Crystal	Space group	Case	Method	Remark	Result
AlSbO$_4$	I4$_1$md, no. 109	-	r2SCAN+rVV10	-	electrons' distance to the next band at their edge 2.39 eV; holes' least distance to the next band, among the states near their edge 0.62 eV; hole mass in the lightest direction 1.32 mₑ; hole mass in the heaviest direction 1.88 mₑ; distance from the holes' edge to the other spin's 0.00 eV; holes' distance to the next band at their edge 0.70 eV
Ti$_3$Hg$_2$B$_4$	P$\bar{3}$m1, no. 164	-	r2SCAN+rVV10	-	shear modulus 84 GPa; Young's modulus 215 GPa
Fe$_2$W$_2$MoO$_{12}$	Pbcn, no. 60	-	r2SCANh	-	magnetic moment 0.0 μB per atom
WTeSe	Pnnm, no. 58	-	r²SCAN	-	magnetic moment 0.0 μB per atom
InAs	Pnnm, no. 58	-	r2SCAN+rVV10	-	magnetic moment 0.0 μB per atom
CaRhAl	Pnma, no. 62	-	r²SCAN	-	volume 19 Å³ per atom
CdBeTe$_2$	Cc, no. 9	-	derived from a search for surface states (r2SCAN+rVV10)	may differ on a face or cut of like energy	share of the crystal's semilocal gap that the face keeps 100 %
Zn$_4$Fe$_2$O$_7$	C2/m, no. 12	-	r2SCAN+U, with faces that a learned potential relaxed and DFT didn't	-	formation energy of a 5 nm particle, from slabs that a learned potential relaxed and DFT didn't -1.468 eV per atom
Sc$_6$Nb$_3$C$_8$	P1, no. 1	-	r²SCAN	-	shear modulus 132 GPa; Young's modulus 315 GPa
Pd$_2$Hg$_5$	Ibam, no. 72	-	r²SCAN	-	formation energy 0.0 eV per atom
Tm2Pt	Pnma	(001) surface	r²SCAN	-	work function 2.9 eV
Co$_2$Mn$_4$O$_{11}$	P$\bar{1}$, no. 2	-	r²SCAN	-	bulk modulus 227 GPa
Y4N3F3	I213	-	r²SCAN	-	volume 16 Å³ per atom
Ba$_{15}$Sc$_{16}$Ir$_4$O$_{45}$	C2/m, no. 12	gap: HSE06	the Bethe-Salpeter equation (on r2SCAN's bands)	-	binding energy of the lowest singlet exciton by the Bethe-Salpeter equation 1.094 eV; height of the lowest singlet exciton above the lowest triplet 336.8 meV
Cu$_3$GaS$_4$	I$\bar{4}$2m, no. 121	-	r²SCAN	-	formation energy -0.5 eV per atom
Rb$_2$Nb$_6$P$_3$S$_6$	P$\bar{6}$2m, no. 189	-	r²SCAN	-	magnetic moment 0.0 μB per atom